DFT results

[GFN1-xTB (tight binding)] 3C-SiC in F-43m, +1% uniaxial strain along [110]: theoretical band gap = 1.88 eV; vs experiment: unstrained SiC (3C, F-43m): band gap = 2.36 eV (298 K)
[WC] SrAl2TiO6 in P4/mmm: hole mass (harmonic mean over directions) = 0.629 m_e
[r2SCAN] MgPbS₂ in P4/mmm, tetragonal: density = 5.381 g/cm³, mean distance to the nearest neighbour = 2.834 Å, lattice constant a = 4.012 Å, lattice constant c = 5.667 Å, mean distance from the Pb site to its 6 nearest neighbours = 2.836 Å
[PBEsol] Cu₂InAlS₄ in P3̄m1, trigonal: lowest optical phonon at the zone centre (negative if imaginary) = 17.63 cm⁻¹